Simulation summary

At the SCAN level, Pb5As (R32) (on the lattice of Pb5Sb) shows an electronic density of states near the Fermi level (within about 0.2 eV) of 0.530 states/eV per atom.

According to PW91, a nanosheet of VHfS$_{2}$Se$_{2}$ (uniaxial strain of +1% parallel to the shortest primitive vector) has an electronic density of states near the Fermi level (within about 0.2 eV) of 0.481 states/eV per atom, a spin polarization near the Fermi level of 75.58 % and a maximum spin magnetic moment on a single atom of 1.071 μB.

According to DFT-PBE, ordered PtGe$_{0.5}$Si$_{0.5}$ (Pmn2$_{1}$) ((010) in-plane biaxial strain of +1%) has an electronic density of states near the Fermi level (within about 0.2 eV) of 0.254 states/eV per atom, a strain energy E$_{s}$ of 1.826 meV per atom and a mean in-plane stress σ$_{∥}$ (positive = tensile) of 1.913 GPa.

At the DFT (r2SCAN) level, Nb3V3As2 (R32) (+1.6% uniaxial strain along [11-20]) (remark: doubtful) shows an electronic density of states near the Fermi level (within about 0.2 eV) of 0.498 states/eV per atom.

At the DFT (r2SCAN) level, NiFe (R-3m) (+2% uniaxial strain along [11-20]) shows an electronic density of states near the Fermi level (within about 0.2 eV) of 0.865 states/eV per atom, a mean Fermi velocity ⟨v$_{F}$⟩ of 3.767 10⁵ m/s, a spin polarization near the Fermi level of -69.09 % and a maximum spin magnetic moment on a single atom of 2.789 μB. When unstrained Fe0.5Ni0.5 (alloy, Fm-3m) is measured, the ordered moment is 2.54 μB (single crystal, for Fe, 300 K, disordered, neutron scattering).

According to vdW-DF-C09, KRbCr$_{2}$O$_{3}$ (R$\bar{3}$m) has an electronic density of states near the Fermi level (within about 0.2 eV) of 0.754 states/eV per atom, a spin polarization near the Fermi level of 55.78 % and a maximum spin magnetic moment on a single atom of 3.186 μB.

At the optB86b-vdW level, TaMoS$_{2}$Te$_{2}$ (P3m1) ((0001) in-plane biaxial strain of +2.4%) shows an electronic density of states near the Fermi level (within about 0.2 eV) of 0.551 states/eV per atom.

At the LAK level, Sb$_{2}$B$_{3}$N$_{5}$ (R3m) (+2% uniaxial deformation along [0001], cell otherwise fixed) shows an electronic density of states near the Fermi level (within about 0.2 eV) of 0.301 states/eV per atom.

At the DFT-PBEsol level, Ga$_{2}$AsBi (P$\bar{4}$m2) (P = 0.5 GPa) shows an electronic density of states near the Fermi level (within about 0.2 eV) of 0.410 states/eV per atom and a mean Fermi velocity ⟨v$_{F}$⟩ of 10.16 10⁵ m/s.

At the DFT (LDA) level, AuAgPb$_{3}$ (C2) (-4.5% uniaxial deformation along [001], cell otherwise fixed) shows an electronic density of states near the Fermi level (within about 0.2 eV) of 0.406 states/eV per atom.

According to DFT (LDA), TaWS$_{2}$Se$_{2}$ (P$\bar{6}$m2) has an electronic density of states near the Fermi level (within about 0.2 eV) of 0.478 states/eV per atom.

At the DFT-PBEsol level, SnSi3C (C2/m) (remark: doubtful) shows an electronic density of states near the Fermi level (within about 0.2 eV) of 0.321 states/eV per atom.